Simulation summary

| Formula | Case | Method | Remark | Maximum displacement of titanium atoms from their ideal sites [Å] |
|---|---|---|---|---|
| perovskite BaTiO3 with 1 Y for Ti and 1 F for O in 8 formula units | lowest arrangement found, stress-free, space group P1 | r2SCAN+rVV10 | not checked against measurements | 0.25 |